First-principles data

15R-ZnS (R3m), -3.6% uniaxial strain along [11-20], other dimensions held by PET-OMat-S (machine-learned potential) → elastic strain energy 9.999 meV atom⁻¹, axial stress under uniaxial loading (tensile positive) -4.523 GPa
B2 NiAl, +2% strain applied along the [110] axis by EAM (force field) → elastic strain energy 2.311 meV atom⁻¹, axial stress under uniaxial loading (tensile positive) 3.335 GPa
tetragonal ordered Hf₀.₂₅Zr₀.₅Ti₀.₂₅O₂ (I-4, tetragonal), +2% strain applied along the [001] axis by PET-OMat-S (machine-learned potential) → elastic strain energy 3.239 meV atom⁻¹, axial stress under uniaxial loading (tensile positive) 4.412 GPa
rhombohedral ordered Sc₀.₆In₀.₄N (R-3m, rhombohedral), ε_biax = -3% in the (0001) plane by PET-MAD-S 1.6 (machine-learned potential) → elastic strain energy 32.46 meV atom⁻¹, mean in-plane normal stress in the tension-positive convention -15.45 GPa
beta-GaAlO₃, ε_biax = -1% in the (001) plane by PET-MAD-S 1.6 (machine-learned potential) → elastic strain energy 2.452 meV atom⁻¹, mean in-plane normal stress in the tension-positive convention -3.968 GPa
zinc blende InN, ε_biax = +1% in the (111) plane by r2SCAN → elastic strain energy 2.506 meV atom⁻¹, mean in-plane normal stress in the tension-positive convention 2.726 GPa
LaBi2O4Cl (P4/mmm), +2.25% shear strain between [110] and [001] by PBEsol+D3(BJ) → elastic strain energy 0.535 meV atom⁻¹, shear stress 0.463 GPa
trigonal CuZnSSe (P3m1, trigonal), ε_biax = +2% in the (10-10) plane, all other strains zero by SevenNet-l3i5 (machine-learned potential) → elastic strain energy 7.283 meV atom⁻¹, mean in-plane normal stress in the tension-positive convention 2.746 GPa
orthorhombic ZrV₄N₅ (Immm, orthorhombic), +1.2% strain applied along the [100] axis by r2SCAN (remark: doubtful) → elastic strain energy 1.628 meV atom⁻¹
orthorhombic Fe₂Co₂PtNi (Amm2, orthorhombic), ε_biax = +1.2% in the (010) plane by PET-OMat-S (machine-learned potential) → elastic strain energy 2.211 meV atom⁻¹, mean in-plane normal stress in the tension-positive convention 2.281 GPa
orthorhombic ordered Mg₀.₂₅Zn₀.₅Hg₀.₂₅Se (Pmm2, orthorhombic), ε_biax = +1% in the (001) plane by MACE-MPA-0 (machine-learned potential) → elastic strain energy 0.793 meV atom⁻¹, mean in-plane normal stress in the tension-positive convention 0.480 GPa
cubic TiNiSi (F-43m, cubic), ε_biax = -1.2% in the (110) plane by PET-MAD-S 1.6 (machine-learned potential) → elastic strain energy 4.531 meV atom⁻¹, mean in-plane normal stress in the tension-positive convention -4.420 GPa
monoclinic ScCu₂InO₄ (C2/m, monoclinic), ε_biax = +2.4% in the (100) plane by SevenNet-0 (machine-learned potential) → elastic strain energy 9.042 meV atom⁻¹, mean in-plane normal stress in the tension-positive convention 4.284 GPa
CsAu3Se2 (P-3m1), -0.75% biaxial strain in the (10-10) plane by PBEsol → elastic strain energy 0.155 meV atom⁻¹, mean in-plane normal stress in the tension-positive convention -0.119 GPa
Pt3NiAl4 (R3), +2% uniaxial strain along [1-100], other dimensions held by PET-MAD-S 1.6 (machine-learned potential) → elastic strain energy 4.587 meV atom⁻¹, axial stress under uniaxial loading (tensile positive) 5.049 GPa
AlN (Fm-3m), -4.5% biaxial strain in the (110) plane by PBE → elastic strain energy 77.89 meV atom⁻¹, mean in-plane normal stress in the tension-positive convention -35.24 GPa